At the r2SCAN+rVV10 level, La4Y3ScSe8 (R-3m) shows a (ρλ)_max (worst transport axis) of 15.3 ×10⁻¹⁶ Ω m².